First-principles data

bare Pd(111) slab, surface Pd atom (bonded to 9 Pd, and to 2 Si of the adsorbate; 0.1 Å above the adsorbate-free surface's top heavy atom) beside reacted Si2H6 (split into 2 × SiH (on Pd) and 4 × H (on Pd)), areal coverage of 0.95 per square nanometer; PBEsol ΔSCF on r2SCAN+rVV10 geometries (remark: its lab check passed, but had no case like this; other products may be lower); core-level Pd 3d5/2 binding energy (from the Fermi level, calibrated to one measured line): 336.36 eV; core-level Pd 3d5/2 binding-energy shift (relative to the substrate's own line): 1.27 eV